monoclinic Pb<sub>8</sub>S<sub>3</sub>Se<sub>3</sub>Te<sub>2</sub> (space group Pm), neutral lead-site vacancy (site 3 of 8), 32-atom cell, from the pure elements by r²SCAN+rVV10 => formation energy 2.42 eV
hexagonal Gd2O3 (space group P-3m1), Na substituting for Gd, 8.33% Na by PBEsol => unit cell dimension a 3.710 Å, c lattice constant 5.793 Å, average distance from the impurity site to the 7 nearest atoms 2.542 Å, ΔV<sub>atom</sub>/V<sub>atom</sub> -0.329 %
tetragonal PtTe (space group P4<sub>2</sub>/mmc), (101) slab, 3.4 Å film by r²SCAN (remark: doubtful) => electronic DOS in a window of about ±0.2 eV centered on the Fermi energy 0.694 states/eV per atom
hexagonal LaFI<sub>2</sub> (space group P6<sub>3</sub>/mmc), isolated sheet, 2 layers by r²SCAN+D3(BJ) => ionization energy 6.77 eV
LaPtI (space group P-3m1) by LDA+SOC => average electron effective mass 1.14 mₑ
monoclinic HfZrS<sub>3</sub>Te (space group Pm) by HSE06+D3 => average spacing between adjacent layers 6.379 Å
monoclinic Sr<sub>2</sub>ZnAl<sub>3</sub> (space group Cm), barium incorporated on the strontium sublattice (site 2 of 2), 1 in 8 by r²SCAN => unit cell dimension a 11.17 Å, lattice parameter b 4.740 Å, c lattice constant 7.938 Å, average distance from the impurity site to the 16 nearest atoms 3.588 Å, ΔV<sub>atom</sub>/V<sub>atom</sub> 1.268 %
tetragonal IrAl<sub>3</sub> (space group P4<sub>2</sub>/mnm), (100) slab, 9.8 Å film by HSE06 (remark: doubtful: it includes the strain energy of another functional's geometry) => surface energy per unit area 2.06 J/m^2
IrPt7Ni2 (space group Cm) by PBEsol => E<sub>form</sub> 0.01 eV/atom
orthorhombic WMo<sub>3</sub>Cu<sub>2</sub>Al<sub>10</sub> (space group Cmmm), neutral copper-site vacancy, 32-atom cell, from the pure elements by rev-vdW-DF2 (remark: doubtful: it includes the strain energy of another functional's geometry) => formation energy 1.33 eV
monoclinic Mg<sub>3</sub>ZnW<sub>4</sub>N<sub>8</sub> (space group C2/m) by r²SCAN => average distance from Mg to its 6 nearest neighbors 2.154 Å, average distance from Zn to its 6 nearest neighbors 2.170 Å
Ti<sub>3</sub>Fe<sub>2</sub>Pd, film with its surfaces parallel to the (110) planes, about 8 Å thick (on the ordered crystal's own axes) by PBEsol => unit cell dimension a 4.058 Å, lattice parameter b 9.734 Å, mean nearest-neighbour distance 2.463 Å, out-of-plane distance between the outermost atoms 6.339 Å
rhombohedral HfZrSe<sub>3</sub> (space group R-3) by PET-MAD-S 1.6 (machine-learned potential) => energy relative to the composition-weighted average of Hf<sub>2</sub>Se<sub>3</sub> and Zr<sub>2</sub>Se<sub>3</sub> in their R-3 forms 0.276 meV atom⁻¹
Sn2S3Te, neutral Sn vacancy (next to 5 S and 1 Te) in a sheet, 36-atom cell, from the pure elements by PBEsol => formation energy 1.96 eV
V2SnO6 (space group P-31m) by PBEsol (remark: without LO-TO splitting) => highest phonon wavenumber at q = 0 (without LO–TO splitting) 638 cm⁻¹
monoclinic Ir<sub>2</sub>O<sub>2</sub>F<sub>3</sub> (space group C2/c) by PBEsol => E<sub>form</sub> -1.11 eV/atom